Simulation summary

Ga4Al4AsSb7 (#8), Ge_Al (site 4 of 4), on 1 of 12 sublattice sites by optB88-vdW (remark: doubtful: it includes the strain energy of another functional's geometry) => substitution energy 1.23 eV
YSeO3F (#14), S_Se, on 1 of 4 sublattice sites by vdW-DF-cx (remark: doubtful: it includes the strain energy of another functional's geometry) => substitution energy -1.78 eV
Cu2Al2STe3 (C2), P substituting for S, 1 in 4 by GGA-PBEsol => substitution energy 1.28 eV
Mn-Co-Pd-Ni compound MnCoPd3Ni3 (#99), vanadium atom occupying a Mn lattice site, on 1 of 4 sublattice sites by SevenNet-0 (machine-learned potential) => substitution energy -0.79 eV
ruthenium silicide Ru2Si (#62), Fe_Si, on 1 of 8 sublattice sites by GGA-PBEsol => substitution energy 1.66 eV
In2Ga3As3Sb2 (#8), Sn_As (site 1 of 3), on 1 of 9 sublattice sites by HSE (remark: doubtful) => substitution energy 1.45 eV
In7GaP6Sb2 (Cm), Ge substituting for In (site 4 of 5), 1 in 14 by GGA-PBEsol (remark: doubtful) => substitution energy 0.89 eV
barium magnesium oxide Ba3MgO (#221), Sn_Mg, on 1 of 8 sublattice sites by PET-OMAD-S (machine-learned potential) => substitution energy -1.86 eV
Cu2Ga2STe3 (#5), Ag_Cu, on 1 of 8 sublattice sites by r2SCAN+SOC (remark: doubtful: it includes the strain energy of another functional's geometry) => substitution energy 0.19 eV
L21 TaCo2Al, vanadium atom occupying a Co lattice site, on 1 of 16 sublattice sites by GGA-PBEsol (remark: doubtful) => substitution energy 1.05 eV
magnesium silver titanium sulfide MgAg2TiS4 (#82), As_S, on 1 of 16 sublattice sites by r²SCAN => substitution energy 2.53 eV
copper zinc iodide Cu2ZnI4 (#121), Ca_Cu, on 1 of 10 sublattice sites by PET-OMat-S (machine-learned potential) => substitution energy -2.24 eV
SrVP2O8 (#12), N_O (site 2 of 3), on 1 of 24 sublattice sites by r²SCAN (remark: doubtful: the cell isn't fully relaxed) => substitution energy 5.32 eV
Co-Fe compound CoFe (#187), Ni_Fe, on 1 of 18 sublattice sites by r²SCAN => substitution energy -0.55 eV
corundum-type indium sesquioxide, Na_In, on 1 of 16 sublattice sites by HSE (remark: doubtful: it includes the strain energy of another functional's geometry) => substitution energy 5.23 eV
delafossite LaCuO2, Na_Cu, on 1 of 8 sublattice sites by BLYP (remark: doubtful: it includes the strain energy of another functional's geometry) => substitution energy -1.14 eV
C15 NbCr2 (Fd-3m), Sb substituting for Nb, 1 in 8 by r2SCAN+rVV10 => substitution energy 0.20 eV
L12 Pt3In, Fe_Pt, on 1 of 24 sublattice sites by r²SCAN => substitution energy -0.01 eV
W4MoS6Te4, P_S (site 2 of 6) in a sheet, on 1 of 18 sublattice sites by PET-OMat-S (machine-learned potential) => substitution energy 1.16 eV
L10 NiFe (P4/mmm), V substituting for Fe, 1 in 16 by PET-OMat-S (machine-learned potential) => substitution energy -0.31 eV
1T-stannic sulfide, As_S, on 1 of 18 sublattice sites by r2SCAN+D3(BJ) => substitution energy 2.30 eV
alpha-As2Te3 (C2/m), Cd substituting for Te (site 3 of 3), 1 in 18 by LDA (remark: doubtful: it includes the strain energy of another functional's geometry) => substitution energy 0.80 eV
Sc6SbS4 (P21/m), Pb substituting for Sb, 1 in 4 by N12 (remark: doubtful: it includes the strain energy of another functional's geometry) => substitution energy 1.27 eV
calcium ruthenium iridium silicide Ca2RuIr3Si4 (#115), Y_Ca, on 1 of 8 sublattice sites by GGA-PBEsol => substitution energy -0.89 eV
La-Pd-Zn compound La3Pd4Zn4 (#12), Pt_Pd (next to 3 La and 6 Zn), on 1 of 12 sublattice sites by r²SCAN => substitution energy -0.58 eV
Fe-Ir compound FeIr2 (#164), Ru_Fe, on 1 of 9 sublattice sites by MACE-MPA-0 (machine-learned potential) => substitution energy 0.17 eV
BaMg2Au2 (I4/mmm), Ni substituting for Au, 1 in 10 by GGA-PBEsol => substitution energy 1.53 eV
Sc3GaCN (#164), Hf_Sc (next to 3 C), on 1 of 18 sublattice sites by r²SCAN => substitution energy -1.22 eV
lithium niobium osmium oxide Li2NbOsO6 (#148), Ta_Os, on 1 of 4 sublattice sites by vdW-DF-C09 (remark: not the ground state; doubtful: it includes the strain energy of another functional's geometry) => substitution energy -7.04 eV
Ba-Sr-In-Al compound BaSr4InAl5 (#187), Sn_Al (3-fold site), on 1 of 20 sublattice sites by GGA-PBEsol => substitution energy -0.90 eV
stannite copper cadmium tin selenide (#121), Sc_Cu, on 1 of 10 sublattice sites by r²SCAN => substitution energy -1.61 eV
VMo4GeSi2 (#15), Zn_Ge, on 1 of 4 sublattice sites by BEEF-vdW (remark: doubtful: it includes the strain energy of another functional's geometry) => substitution energy 0.04 eV